{"formula": "BaCdBiF", "case": "(100) film, about 9 Å thick (on the ordered crystal's own axes), with P for the outermost Bi", "xc": "AM05", "electron affinity (EA) [eV]": 1.41}
{"formula": "BaZnO2", "sg": "Pna21", "case": "(100) surface, 12.6 Å film", "xc": "DFT-r2SCAN", "electron affinity (EA) [eV]": 0.67}